Calculated properties

Within GGA-PBEsol, a Zn interstitial (Zn_i) in rock-salt magnesium monoxide (in the most stable geometry along its diffusion pathway) (remark: not checked against measurements) is found to have a lowest principal value of the force dipole tensor at defect charge q = 0 (positive when it dilates the crystal) of 25.8 eV, a middle principal value of the elastic dipole tensor Pij at q = 0 (positive = expands the crystal) of 25.8 eV and an elastic dipole tensor, max. principal value (q = 0, > 0 for expansion) of 39.0 eV.
A B–Ge defect pair (B_C–Ge_Si) in 4H-carborundum (global-minimum configuration found for each charge state) was studied in r²SCAN (remark: the spin is unsure; not checked against measurements), where its lowest principal value of the defect elastic dipole, q = +1, Fermi energy at the valence-band maximum (expansion positive) equals 8.1 eV, its elastic dipole tensor, middle principal component, q = +1, EF at VBM, positive if the defect expands the lattice equals 9.3 eV and its largest principal elastic dipole component, q = +1, Fermi level referenced to and set at the VBM (positive sign for lattice dilation) equals 14.1 eV.
Si on Al's site next to Ti on Al's site in wurtzite AlN (space group P63mc) (in its lowest form at each charge) was studied in r²SCAN (remark: not checked against measurements), where its lowest principal value of the force dipole tensor at defect charge q = 0 (positive when it dilates the crystal) equals -0.4 eV, its middle principal value of the elastic dipole tensor Pij at q = 0 (positive = expands the crystal) equals 5.2 eV and its elastic dipole tensor, max. principal value (q = 0, > 0 for expansion) equals 8.4 eV.
An Al–La defect pair (Al_Zr–La_Zr) in ordered Hf0.5Zr0.5O2 (space group Pc) (ordered alloy, ground-state structure in each charge state) was studied in r²SCAN (remark: not checked against measurements), where its lowest principal value of the defect elastic dipole, q = -2, Fermi energy at the valence-band maximum (expansion positive) equals 2.0 eV, its elastic dipole tensor, middle principal component, q = -2, EF at VBM, positive if the defect expands the lattice equals 12.4 eV and its largest principal elastic dipole component, q = -2, Fermi level referenced to and set at the VBM (positive sign for lattice dilation) equals 22.3 eV.
Within HSE, a pair made of substitutional Au and a vanadium interstitial in diamond cubic elemental silicon (space group Fd-3m) (global-minimum configuration found for each charge state) (remark: the spin is unsure) is found to have a lowest principal value of the force dipole tensor at defect charge q = 0 (positive when it dilates the crystal) of 2.1 eV, a middle principal value of the elastic dipole tensor Pij at q = 0 (positive = expands the crystal) of 5.8 eV and an elastic dipole tensor, max. principal value (q = 0, > 0 for expansion) of 10.0 eV.
Within DD-r2SCAN, an Au interstitial (Au_i) in zinc-blende gallium monoarsenide (global-minimum configuration found for each charge state) is found to have a lowest principal value of the defect elastic dipole, q = +1, Fermi energy at the valence-band maximum (expansion positive) of 9.3 eV, an elastic dipole tensor, middle principal component, q = +1, EF at VBM, positive if the defect expands the lattice of 11.4 eV and a largest principal elastic dipole component, q = +1, Fermi level referenced to and set at the VBM (positive sign for lattice dilation) of 11.4 eV.
A Cu–vacancy defect pair (Cu_Zr–Vac_Zr) in rock-salt zirconium(III) nitride (space group Fm-3m) (in the most stable geometry along its diffusion pathway) was studied in GGA-PBEsol (remark: not checked against measurements), where its lowest principal elastic dipole moment (positive sign: defect expands the lattice) equals -2.4 eV, its second-largest principal component of the elastic dipole tensor (positive if the defect expands the lattice) equals -1.8 eV and its largest principal value of the elastic dipole tensor (positive for lattice expansion) equals -0.6 eV.
Within r²SCAN, an Al–Si defect pair (Al_C–Si_C) in cubic diamond (carbon) (global-minimum configuration found for each charge state) (remark: the pair may not be bound) is found to have a lowest principal value of the force dipole tensor at defect charge q = 0 (positive when it dilates the crystal) of 29.1 eV, a middle principal value of the elastic dipole tensor Pij at q = 0 (positive = expands the crystal) of 61.5 eV and an elastic dipole tensor, max. principal value (q = 0, > 0 for expansion) of 61.5 eV.
Within HSE, a Si–vacancy defect pair (Si_Sb–Vac_Sb) in zinc-blende gallium(III) antimonide (global-minimum configuration found for each charge state) (remark: not checked against measurements) is found to have a lowest principal value of the defect elastic dipole, q = +2, Fermi energy at the valence-band maximum (expansion positive) of 4.8 eV, an elastic dipole tensor, middle principal component, q = +2, EF at VBM, positive if the defect expands the lattice of 4.8 eV and a largest principal elastic dipole component, q = +2, Fermi level referenced to and set at the VBM (positive sign for lattice dilation) of 5.4 eV.
Within GGA-PBEsol, interstitial Ca in anatase TiO2 (space group I41/amd) (in the lowest form on its migration path) (remark: a rival form or path lies close; not checked against measurements) is found to have a lowest principal value of the defect elastic dipole, q = +2, Fermi energy at the valence-band maximum (expansion positive) of 8.1 eV, an elastic dipole tensor, middle principal component, q = +2, EF at VBM, positive if the defect expands the lattice of 16.0 eV and a largest principal elastic dipole component, q = +2, Fermi level referenced to and set at the VBM (positive sign for lattice dilation) of 31.8 eV.
Within HSE, a Be–F defect pair (Be_Ga–F_N) in hexagonal gallium mononitride (global-minimum configuration found for each charge state) (remark: not checked against measurements) is found to have a lowest principal value of the defect elastic dipole, q = +1, Fermi energy at the valence-band maximum (expansion positive) of -5.8 eV, an elastic dipole tensor, middle principal component, q = +1, EF at VBM, positive if the defect expands the lattice of -2.5 eV and a largest principal elastic dipole component, q = +1, Fermi level referenced to and set at the VBM (positive sign for lattice dilation) of 3.7 eV.
Within r²SCAN, a Mg–vacancy defect pair (Mg_In–Vac_P) in cubic indium monophosphide (space group F-43m) (global-minimum configuration found for each charge state) is found to have a lowest principal value of the force dipole tensor at defect charge q = 0 (positive when it dilates the crystal) of -9.8 eV, a middle principal value of the elastic dipole tensor Pij at q = 0 (positive = expands the crystal) of -4.0 eV and an elastic dipole tensor, max. principal value (q = 0, > 0 for expansion) of -2.9 eV.
Ba on Hf's site next to a vacancy of O in monoclinic HfO2 (space group P21/c) (in its lowest form at each charge) was studied in r²SCAN (remark: not checked against measurements), where its lowest principal value of the defect elastic dipole, q = -2, Fermi energy at the valence-band maximum (expansion positive) equals 8.7 eV, its elastic dipole tensor, middle principal component, q = -2, EF at VBM, positive if the defect expands the lattice equals 20.2 eV and its largest principal elastic dipole component, q = -2, Fermi level referenced to and set at the VBM (positive sign for lattice dilation) equals 28.8 eV.
Hf on Ga's site next to a vacancy of Ga in zinc-blende GaP (space group F-43m) (in the lowest form on its migration path) was studied in r²SCAN (remark: a rival form or path lies close; not checked against measurements), where its lowest principal value of the defect elastic dipole, q = -2, Fermi energy at the valence-band maximum (expansion positive) equals -7.4 eV, its elastic dipole tensor, middle principal component, q = -2, EF at VBM, positive if the defect expands the lattice equals -3.2 eV and its largest principal elastic dipole component, q = -2, Fermi level referenced to and set at the VBM (positive sign for lattice dilation) equals 0.1 eV.
A F–vacancy defect pair (F_O–Vac_Sc) in C-type scandium sesquioxide (global-minimum configuration found for each charge state) was studied in r²SCAN (remark: not checked against measurements), where its lowest principal value of the defect elastic dipole, q = -2, Fermi energy at the valence-band maximum (expansion positive) equals 4.8 eV, its elastic dipole tensor, middle principal component, q = -2, EF at VBM, positive if the defect expands the lattice equals 6.6 eV and its largest principal elastic dipole component, q = -2, Fermi level referenced to and set at the VBM (positive sign for lattice dilation) equals 12.9 eV.
Within r²SCAN, an Os-on-Zn substitution (Os_Zn) in wurtzite zinc monoxide (global-minimum configuration found for each charge state) (remark: not checked against measurements) is found to have a lowest principal value of the defect elastic dipole, q = +3, Fermi energy at the valence-band maximum (expansion positive) of 12.9 eV, an elastic dipole tensor, middle principal component, q = +3, EF at VBM, positive if the defect expands the lattice of 19.0 eV and a largest principal elastic dipole component, q = +3, Fermi level referenced to and set at the VBM (positive sign for lattice dilation) of 19.5 eV.
A Mg–K defect pair (Mg_Si–K_i) in low quartz (silicon(IV) oxide) (global-minimum configuration found for each charge state) was studied in DD-r2SCAN (remark: the supercell may bias an open shell's anisotropy; depends on the cell's size; not checked against measurements), where its lowest principal value of the force dipole tensor at defect charge q = 0 (positive when it dilates the crystal) equals 6.2 eV, its middle principal value of the elastic dipole tensor Pij at q = 0 (positive = expands the crystal) equals 8.5 eV and its elastic dipole tensor, max. principal value (q = 0, > 0 for expansion) equals 18.9 eV.
Within r²SCAN, a Zn–vacancy defect pair (Zn_Sn–Vac_O) in rutile tin(IV) oxide (global-minimum configuration found for each charge state) (remark: not checked against measurements) is found to have a lowest principal value of the force dipole tensor at defect charge q = 0 (positive when it dilates the crystal) of -5.2 eV, a middle principal value of the elastic dipole tensor Pij at q = 0 (positive = expands the crystal) of -0.1 eV and an elastic dipole tensor, max. principal value (q = 0, > 0 for expansion) of 6.5 eV.
A Cl interstitial (Cl_i) in cubic boron monoarsenide (space group F-43m) (in the most stable geometry along its diffusion pathway) was studied in GGA-PBEsol (remark: not checked against measurements), where its lowest principal value of the defect elastic dipole, q = -1, Fermi energy at the valence-band maximum (expansion positive) equals 8.5 eV, its elastic dipole tensor, middle principal component, q = -1, EF at VBM, positive if the defect expands the lattice equals 9.4 eV and its largest principal elastic dipole component, q = -1, Fermi level referenced to and set at the VBM (positive sign for lattice dilation) equals 40.5 eV.
An Al–P defect pair (Al_Ge–P_Ge) in alpha-quartz germanium(IV) oxide (space group P3_121) (global-minimum configuration found for each charge state) was studied in HSE (remark: not checked against measurements), where its lowest principal value of the force dipole tensor at defect charge q = 0 (positive when it dilates the crystal) equals -3.0 eV, its middle principal value of the elastic dipole tensor Pij at q = 0 (positive = expands the crystal) equals -1.8 eV and its elastic dipole tensor, max. principal value (q = 0, > 0 for expansion) equals 0.6 eV.
Y on Hf's site next to a vacancy of O in HfSiO4 (space group I41/amd) (in its lowest form at each charge) was studied in DD-r2SCAN (remark: not checked against measurements), where its lowest principal value of the defect elastic dipole, q = +1, Fermi energy at the valence-band maximum (expansion positive) equals 6.4 eV, its elastic dipole tensor, middle principal component, q = +1, EF at VBM, positive if the defect expands the lattice equals 11.2 eV and its largest principal elastic dipole component, q = +1, Fermi level referenced to and set at the VBM (positive sign for lattice dilation) equals 20.4 eV.
N on O's site next to Y on Zr's site in monoclinic ZrO2 (space group P21/c) (in its lowest form at each charge) was studied in r²SCAN (remark: the supercell may bias an open shell's anisotropy; not checked against measurements), where its lowest principal value of the defect elastic dipole, q = +1, Fermi energy at the valence-band maximum (expansion positive) equals 7.2 eV, its elastic dipole tensor, middle principal component, q = +1, EF at VBM, positive if the defect expands the lattice equals 11.8 eV and its largest principal elastic dipole component, q = +1, Fermi level referenced to and set at the VBM (positive sign for lattice dilation) equals 16.8 eV.
Within HSE, a Ca–Fe defect pair (Ca_Ga–Fe_Ga) in beta-gallium sesquioxide (global-minimum configuration found for each charge state) (remark: the supercell may bias an open shell's anisotropy; not checked against measurements) is found to have a lowest principal value of the force dipole tensor at defect charge q = 0 (positive when it dilates the crystal) of 8.8 eV, a middle principal value of the elastic dipole tensor Pij at q = 0 (positive = expands the crystal) of 13.2 eV and an elastic dipole tensor, max. principal value (q = 0, > 0 for expansion) of 14.8 eV.
A F–vacancy defect pair (F_O–Vac_O) in A-lanthanum sesquioxide (global-minimum configuration found for each charge state) was studied in HSE (remark: the spin is unsure; the supercell may bias an open shell's anisotropy; not checked against measurements), where its lowest principal value of the defect elastic dipole, q = -2, Fermi energy at the valence-band maximum (expansion positive) equals 4.6 eV, its elastic dipole tensor, middle principal component, q = -2, EF at VBM, positive if the defect expands the lattice equals 11.0 eV and its largest principal elastic dipole component, q = -2, Fermi level referenced to and set at the VBM (positive sign for lattice dilation) equals 13.1 eV.